DFT results

hydroxyl-terminated wurtzite ZnO(0001) with bridging OH at a surface density of 5.6 nm⁻², surface O atom (bonded to H and 2 Zn; donating an H bond to O; 0.1 Å above the adsorbate-free surface's top heavy atom) beside intact adsorbed H2O, at a coverage of 0.92/nm² by r²SCAN ΔSCF on r²SCAN+rVV10 geometries (remark: the slab has an unscreened polarization field; a bond of the surface opens) => ΔBE_final(O 1s) vs. substrate peak 0.91 eV
HfO2 on Si(110) with an interfacial SiO2 layer, O atom (bonded to 3 Hf at 2.03 to 2.29 Å; 2.4 Å from the defect's centre; 3.2 Å into the amorphous HfO2 from the SiO2/HfO2 interface nearest the channel's upper face) at an O vacancy (charge 0; 2.9 Å into the amorphous HfO2 from the SiO2/HfO2 interface nearest the channel's upper face) in a stack by PBEsol ΔSCF on HSE06 geometries (remark: atoms' shifts narrowly missed their lab check; one small model of the interface; includes this model's interface dipole) => final-state part of the O 1s CLS referenced to the defect-free amorphous SiO2 mean line on the channel's upper face -1.37 eV